DFT (r2SCAN) gives tetragonal Ca2IrIn8 (P4/mmm) a first-neighbor distance r(Ir–In) of 2.77 Å, an In–In nearest-neighbor distance of 2.97 Å and a first-neighbor distance r(Ca–In) of 3.24 Å. DFT (r2SCAN) gives MgCoIn4 (I4/mcm) a first-neighbor distance r(Mg–Co) of 2.76 Å and a first-neighbor distance r(Co–In) of 2.82 Å. DFT (r2SCAN) predicts that tetragonal NaEuCr2O8 (I-4) has a first-neighbor distance r(Cr–O) of 1.65 Å, a first-neighbor distance r(Eu–O) of 2.43 Å and a first-neighbor distance r(Na–O) of 2.48 Å. DFT (r2SCAN) predicts that tetragonal Pd5Au2Ga (I4/mmm) has a first-neighbor distance r(Pd–Ga) of 2.69 Å, a Pd–Pd nearest-neighbor distance of 2.69 Å and a first-neighbor distance r(Pd–Au) of 2.85 Å. r²SCAN+rVV10 gives tetragonal CaAgBi2 (P4/nmm) a first-neighbor distance r(Ag–Bi) of 2.94 Å, a Bi–Bi nearest-neighbor distance of 3.25 Å and a first-neighbor distance r(Ca–Bi) of 3.31 Å. DFT (r2SCAN) predicts that rhombohedral Cu3PuSe3 (R-3) has a first-neighbor distance r(Cu–Se) of 2.42 Å and a first-neighbor distance r(Pu–Se) of 2.92 Å. r²SCAN+rVV10 predicts that trigonal Sr2LaSb2 (P-3m1) has a first-neighbor distance r(Sr–Sb) of 3.21 Å and a first-neighbor distance r(La–Sb) of 3.39 Å. r²SCAN+rVV10 predicts that orthorhombic Ba2InTiTe5 (Cmc21) has a first-neighbor distance r(In–Te) of 2.72 Å, a first-neighbor distance r(Ti–Te) of 2.73 Å and a first-neighbor distance r(Ba–Te) of 3.43 Å. DFT (r2SCAN) gives Zr8Ru3Zn (P4/mmm) a first-neighbor distance r(Zr–Ru) of 2.83 Å and a first-neighbor distance r(Zr–Zn) of 2.93 Å. r²SCAN+rVV10 predicts that K2MgSnSe4 (I-42m) has a first-neighbor distance r(Sn–Se) of 2.55 Å, a first-neighbor distance r(Mg–Se) of 2.62 Å and a first-neighbor distance r(K–Se) of 3.41 Å. r²SCAN+rVV10 gives orthorhombic CsNa2BSe3 (Pmmn) a first-neighbor distance r(B–Se) of 1.94 Å, a first-neighbor distance r(Na–Se) of 2.85 Å and a first-neighbor distance r(Cs–Se) of 3.69 Å. DFT (r2SCAN) predicts that tetragonal CaMg6Zr (P4/mmm) has a Mg–Mg nearest-neighbor distance of 3.08 Å, a first-neighbor distance r(Mg–Zr) of 3.17 Å and a first-neighbor distance r(Ca–Mg) of 3.25 Å. DFT (r2SCAN) gives Rh3PdSn4 (Pm) a first-neighbor distance r(Rh–Sn) of 2.62 Å and a first-neighbor distance r(Pd–Sn) of 2.67 Å. r²SCAN+rVV10 gives trigonal MgCd5P2Cl6 (P-3m1) a first-neighbor distance r(Cd–P) of 2.43 Å and a first-neighbor distance r(Mg–Cl) of 2.54 Å. DFT (r2SCAN) gives monoclinic Ag5Ga7 (C2/m) a first-neighbor distance r(Ag–Ga) of 2.62 Å and a Ga–Ga nearest-neighbor distance of 2.68 Å. DFT (r2SCAN) gives orthorhombic La2BiCuS5 (Pnma) a first-neighbor distance r(Cu–S) of 2.27 Å, a first-neighbor distance r(Bi–S) of 2.71 Å and a first-neighbor distance r(La–S) of 2.95 Å. DFT (r2SCAN) predicts that tetragonal NbFeCo2 (P4/mmm) has a first-neighbor distance r(Fe–Co) of 2.58 Å and a first-neighbor distance r(Nb–Co) of 2.58 Å. r²SCAN+rVV10 predicts that triclinic ScPuBr4 (P-1) has a first-neighbor distance r(Sc–Br) of 2.73 Å and a first-neighbor distance r(Pu–Br) of 2.94 Å. DFT (r2SCAN) gives tetragonal HfTa5Mn4 (P4/mmm) a first-neighbor distance r(Ta–Mn) of 2.63 Å and a first-neighbor distance r(Hf–Ta) of 3.00 Å. r²SCAN+U gives trigonal TlU(AsO4)2 (P-3m1) a first-neighbor distance r(As–O) of 1.63 Å, a first-neighbor distance r(U–O) of 2.13 Å and a first-neighbor distance r(Tl–O) of 3.17 Å. DFT (r2SCAN) gives orthorhombic Cu6Ag (Immm) a Cu–Cu nearest-neighbor distance of 2.51 Å and an Ag–Ag nearest-neighbor distance of 2.64 Å. r²SCAN+U+rVV10 predicts that monoclinic MnBrF (P21/m) has a first-neighbor distance r(Mn–F) of 2.11 Å and a first-neighbor distance r(Mn–Br) of 2.63 Å. DFT (r2SCAN) predicts that Mg7InSn2 (I4/mmm) has a first-neighbor distance r(Mg–Sn) of 2.94 Å, a first-neighbor distance r(Mg–In) of 3.05 Å and a Mg–Mg nearest-neighbor distance of 3.05 Å. DFT (r2SCAN) gives rhombohedral SrAu2Zn (R-3m) a first-neighbor distance r(Au–Zn) of 2.68 Å and a first-neighbor distance r(Sr–Au) of 3.27 Å.